DFT results

Calculations on V3Si2 in P4/mbm with LDA yield an average volume per atom of 13 Å^3/atom.
With r²SCAN, we obtain for Cd5ZnSe6 in P3m1 (remark: without LO-TO splitting) a highest optical phonon frequency at Γ of 224 1/cm.
With PBEsol, we obtain for Al3P2Sb in I-4m2, No. 119 (+2% (001) biaxial strain) a strain energy of 5.884 meV/atom and an average in-plane stress (tensile positive) of 2.014 GPa.
With TPSS, we obtain for HfZr2Ir6Pt3 in C2/m (remark: doubtful: it includes the strain energy of another functional's geometry) an alloy formation enthalpy from the P4/mmm parent compounds ZrIr2Pt and HfIr2Pt of 0.524 meV/atom.